{"formula": "amorphous InGaZnO4", "case": "O atom (bonded to 1 In, 1 Ga and 1 Zn; to 1 In, 1 Ga and 2 Zn without the defect; 2.05 Å from the defect) at an O vacancy (charge 0; the missing O was bonded to 2 In, 1 Ga and 1 Zn; nearest metals In at 1.9 Å, Zn at 2.0 Å, Ga at 2.0 Å, In at 2.1 Å and Zn at 3.3 Å)", "xc": "HSE06 on r2SCAN geometries", "remark": "such values missed their lab check; a learned potential made the glass", "electric quadrupole coupling constant C_Q of the O-17 nucleus [MHz]": 5.19}